[HSE06] rutile TiO2 (P42/mnm), Ce on Ti's site (remark: less sure for a partly filled d or f shell; a charge may not be stable; the host's gap is unsure; not checked against measurements): E(2+/0) - E_VBM = 0.29 eV, E_CBM - E(2+/0) = 3.12 eV
[TASK on r2SCAN+rVV10 geometries] Pt(111)/w-Al₀.₆₇Sc₀.₃₃N(0001)/Pt(111) capacitor in short circuit, 8 cation planes thick, ordered alloy with zigzag chains of the rarer cation, fcc Pt strained to fit the film, abrupt single-domain model, with Al in place of all the outermost cations at its top interface (remark: not checked against measurements; such voltages were far off in lab checks, mostly with the wrong sign): built-in voltage V_bi (top minus bottom electron barrier, D = 0) = -0.01 V
[HSE06 ΔSCF on r2SCAN geometries] a-InGaZnO₄ (cooling rate 270 K/ps), Zn atom (with a share of the trapped electrons; neighbours O at 2.02, 2.04 and 2.19 Å; nearest metal Ga at 2.64 Å; 1.73 Å from the defect) at an O vacancy (charge 0; the missing O was bonded to 1 In, 2 Ga and 1 Zn; nearest metals Ga at 1.5 Å, Zn at 1.7 Å, Ga at 2.4 Å, In at 2.5 Å and In at 3.5 Å) (remark: not checked against measurements; a learned potential made the glass): Zn 2p core-level binding energy shift relative to the Zn average in the defect-free film = 0.01 eV
[r2SCAN] SiGe (F-43m) with C on 3.7% of the Ge sites (8.7×10²⁰ cm⁻³), ordered alloy, periodic array of neutral dopants, at the undoped r2SCAN lattice, site symmetry -43m (remark: not checked against measurements): average bond length around C = 2.059 angstrom, displacement Δr of C relative to the host lattice site = 0.00 angstrom, average bond length of the replaced host atom before doping = 2.402 angstrom
[HSE06] bixbyite In₂O₃, F–F complex (F_{O}–Fᵢ), in its lowest form at each charge (remark: not checked against measurements): E(+/0) - E_VBM = 0.36 eV, ∂(ε(+1/0) − E_VBM)/∂P = -11 meV/GPa, pressure derivative of the (+1/0) level depth below the conduction-band minimum = 48 meV/GPa
[optB88-vdW//rev-vdW-DF2] surface reaction Al(CH₃)₂Br(a) → Al(CH₃)Br(a) + CH₃(a) over Al-terminated TiAl(110) (γ phase) (remark: this method puts whole depositions too far uphill): energy change of the surface reaction, each species adsorbed on its own = -0.03 eV
[PBEsol] polar o-HfO₂ with 3.12% of the cations replaced by Be and 1.56% of the O sites left vacant as compensation, stress-free, one quasi-random Hf31BeO63 cell, uniform polarization reversal through the tetragonal structure (remark: not checked against measurements; the tetragonal structure is distorted): barrier height for polarization switching = 53.4 meV per formula unit, ΔE(reversed − initial), same dopant site occupancy = 4.6 meV per formula unit, c-axis spontaneous polarization, half the polarization change on switching = 50.7 μC cm⁻²
[r2SCAN+rVV10] initially clean Si(100)-p(2×2) with buckled dimers after adsorption of 6.8 F atoms per nm², reaction F(g) → F(surface), 1.18 nm² cell (remark: this method missed its lab check on metals): mean reaction energy between zero coverage and this coverage = -5.73 eV
[r2SCAN] polar o-ZrO₂ with 6.25% of the cations replaced by Mn and 3.12% of the O sites left vacant as compensation, stress-free, one quasi-random Zr30Mn2O62 cell, single domain, axis 1 the long one and 3 along the polarization as counted from fluorite (remark: not checked against measurements): piezoelectric stress constant e33 = -1.11 C m⁻², piezoelectric stress constant e31 = -1.56 C m⁻², piezoelectric stress constant e32 = -1.72 C m⁻², piezoelectric stress constant e15 = -0.23 C m⁻², piezoelectric stress constant e24 = 0.61 C m⁻²
[DD-PBE0 + transition-state theory with r2SCAN prefactors] O-vacancy defect in a-In-Ga-Zn-O of metal composition In:Ga:Zn = 1:1:4 (atomic), 156-atom sample no. 3 (remark: a learned potential made the glass; not checked against measurements; the highest saddle's energy is only estimated): trap-limited defect diffusivity at 100 °C as log10(D in cm²/s), E_F at the CBM, trapping in charge state 0 = -31.0, trap-limited defect diffusivity at 200 °C as log10(D in cm²/s), E_F at the CBM, trapping in charge state 0 = -24.6, trap-limited defect diffusivity at 300 °C as log10(D in cm²/s), E_F at the CBM, trapping in charge state 0 = -20.3, trap-limited defect diffusivity at 400 °C as log10(D in cm²/s), E_F at the CBM, trapping in charge state 0 = -17.3
[ωB97M-V//ωB97X-D3(BJ)] gas-phase dissociative ionization e⁻ + CuCp(OH2) → Cu(OH2)⁺ + Cp + 2 e⁻ (remark: not checked against measurements): E_th (thermochemical, 0 K) = 9.15 eV
[ωB97M-V/SMD//B3LYP-D4 with no outer waters] monoanion [PdCl₃(H₂O)]⁻ in water solution, square planar, singlet: highest occupied molecular orbital (HOMO) energy = -9.190 eV, lowest unoccupied molecular orbital (LUMO) energy (state may be diffuse) = -0.555 eV, ΔG_solv (implicit solvent) = -241.9 kJ/mol, total dipole moment (COM origin) = 8.67 D